First-principles data

copper at the coincidence-lattice interface of molybdenum (110) with the nitrogen-terminated (0001) face of WC-type TaN, areal solute density 1/1.05 nm⁻², commensurate 15:14 surface cells, θ = 0.4°, ε(TaN) = 1.4%, -0.7% by GGA-PBEsol (remark: the same calculation in r2SCAN missed its lab check; an idealized interface, with no sites tried inside the TaN; the fracture surfaces are metastable) => Rice-Wang strengthening energy per solute atom (positive = strengthening, negative = embrittling), solute remaining on the Mo surface -0.97 eV
Ag at the Ru(0001)/TiN(111) coincidence interface with Ti-terminated TiN, areal solute density 1/1.01 nm⁻², commensurate 16:13 surface cells, θ = 13.9°, ε(TiN) = 0.3%, 0.3% by GGA-PBEsol (remark: the same calculation in r2SCAN missed its lab check; an idealized interface, with no sites tried inside the TiN; the conductor would break within itself first) => Rice-Wang ΔW_sep per solute, solute retained on the cleaved TiN surface (< 0 embrittling) -1.30 eV